Computed values

Cd2HgS2Se (space group Cm, monoclinic) by MACE-MPA-0 (machine-learned potential) -> lowest optical phonon at the zone centre (negative if imaginary) 28.97 cm⁻¹